## Co(EtCp) adsorbed on Co/Si-terminated CoSi2(110)
rev-vdW-DF2 results
shortest bond from adsorbate Co to surface Si: 2.18 Å
shortest bond from adsorbate Co to surface Co: 2.51 Å
longest C-C bond length within the adsorbate: 1.52 Å
longest Co-C bond length within the adsorbate: 2.10 Å